First-principles data

According to MACE-MPA-0 (machine-learned potential), ordered GaP0.8As0.2 (Imm2) has an enthalpy of formation of -0.42 eV/atom.
At the DFT-LDA level, the Li-Sc-Pt compound LiSc2Pt (Fm-3m) (remark: doubtful: it includes the strain energy of another functional's geometry) shows an enthalpy of formation of -0.74 eV/atom.